r²SCAN gives W4Hg3S8 (R3m, rhombohedral) (remark: with spin-orbit coupling) a formation energy ΔEcp relative to the most competing phases of 45 meV per atom. r²SCAN gives ZnRa2TeO6 (Fm-3m, cubic) a formation energy ΔEcp relative to the most competing phases of 38 meV per atom. r²SCAN gives TiSO6H2 (P21/c, monoclinic) a formation energy ΔEcp relative to the most competing phases of 49 meV per atom. r²SCAN gives AlCo2Nd (Pmma, orthorhombic) a formation energy ΔEcp relative to the most competing phases of 58 meV per atom and an electronic DOS g(EF) of 0.62 per eV per atom.